DFT results

According to PBEsol (partly with r²SCAN force constants) + T-matrix, an interstitial N atom in zinc-blende Ge$_{0.5}$Si$_{0.5}$ (modeled as ordered, charge state q = +1) (remark: not checked against measurements; rough, as its electronic state depends on the k-points; the real, disordered material conducts heat much less well; rough, as an atom is too loosely held to be harmonic; the force constants are rough) has a ν$_{res}$, lowest resonant scattering frequency of phonons, sharp or broad, from phase shifts of 1.3 THz.
According to r²SCAN + T-matrix, As substituting for O in wurtzite BeO (P6$_{3}$mc) (neutral charge state with 1 unpaired electron) (remark: not checked against measurements; leaves out scattering by the defect's spin or reorientation) has a ν$_{res}$, lowest resonant scattering frequency of phonons, sharp or broad, from phase shifts of 4.5 THz.
According to HSE06 (partly with r²SCAN force constants) + T-matrix, Au substituting for C in 4H-SiC (P6$_{3}$mc) (4H host, defect with net charge +3 on the hexagonal carbon lattice site) (remark: not checked against measurements; the defect's scattering is probably a little low; a charged defect's resonance can depend on the cell's size; from a small supercell, whose images affect the defect strongly) has a ν$_{res}$, lowest resonant scattering frequency of phonons, sharp or broad, from phase shifts of 2.1 THz.
According to HSE06 (partly with r²SCAN force constants) + T-matrix, Pb substituting for Al in wurtzite AlN (P6$_{3}$mc) (charge state -1) (remark: not checked against measurements; the defect's scattering is probably a little low; a charged defect's resonance can depend on the cell's size) has a ν$_{res}$, lowest resonant scattering frequency of phonons, sharp or broad, from phase shifts of 2.2 THz.
At the r²SCAN + T-matrix level, Zr substituting for B in zinc-blende BP (relaxed off-site Zr configuration, +1 charge state) (remark: not checked against measurements) shows a ν$_{res}$, lowest resonant scattering frequency of phonons, sharp or broad, from phase shifts of 4.1 THz.
According to PBEsol (partly with r²SCAN force constants) + T-matrix, Ba substituting for Al in alpha-Al$_{2}$O$_{3}$ (relaxed off-site Ba configuration, -1 charge state) (remark: not checked against measurements; the defect's scattering is probably a little low; a charged defect's resonance can depend on the cell's size) has a ν$_{res}$, lowest resonant scattering frequency of phonons, sharp or broad, from phase shifts of 3.7 THz.